Calculated properties

When F bound to a monovacancy in W [#229] (vacancies in thermal equilibrium, F₂ partial pressure of 1 bar, neglecting compound formation) is calculated with RPBE on rescaled r²SCAN geometries (remark: not checked against measurements), the log₁₀ solubility of F (F/host atomic ratio) at 100 °C is -36.7, the log₁₀ solubility of F (F/host atomic ratio) at 400 °C is -21.6 and the log₁₀ solubility of F (F/host atomic ratio) at 800 °C is -14.6.

We ran PBEsol on rescaled r²SCAN geometries on interstitial F in Ta [Im-3m] (under 1 bar of F2, if no compound forms) (remark: not checked against measurements; beyond the dilute limit, so only a formal value) and found that its log₁₀ solubility of F (F/host atomic ratio) at 100 °C is 13.2, its log₁₀ solubility of F (F/host atomic ratio) at 400 °C is 5.8 and its log₁₀ solubility of F (F/host atomic ratio) at 800 °C is 2.4.

When F bound to a monovacancy in Ag [#225] (equilibrium vacancies, 1 bar HF + 1 bar H₂, compound formation excluded) is calculated with r²SCAN+rVV10 on rescaled r²SCAN geometries (remark: not checked against measurements; it has a very soft mode at the vacancy, so its vibrations are rough), the log₁₀ solubility of F (F/host atomic ratio) at 100 °C is -15.6, the log₁₀ solubility of F (F/host atomic ratio) at 400 °C is -9.4 and the log₁₀ solubility of F (F/host atomic ratio) at 800 °C is -6.5.